initially bare amorphous HfO2, after replacing 5.0 O per nm² by 2 F each, reaction O(surface) + F2(g) → 2 F(surface) + 1/2 O2(g), 1.20 nm² cell / r²SCAN+rVV10 (remark: not checked against measurements; a rebuilt layer, which a real surface needn't reach; one patch of a glass that a learned potential made) / mean energy change of the reaction on going from zero to this coverage -5.31 eV
O adsorbed on clean Cu(111), coverage 1.5 nm⁻², reaction H2O(g) → O(surface) + H2(g), 0.66 nm² surface cell / RPBE//r²SCAN+rVV10 (remark: r2SCAN+rVV10 missed its lab check) / mean energy change of the reaction on going from zero to this coverage 1.21 eV
initially bare Al(110), after adsorbing 4.4 O per nm², reaction 1/2 O2(g) → O(surface), 0.90 nm² cell / rev-vdW-DF2//r²SCAN+rVV10 (remark: r2SCAN+rVV10 missed its lab check; a rebuilt layer, which a real surface needn't reach) / mean energy change of the reaction on going from zero to this coverage -4.46 eV / average reaction energy from 2.2 per nm² to this coverage -4.75 eV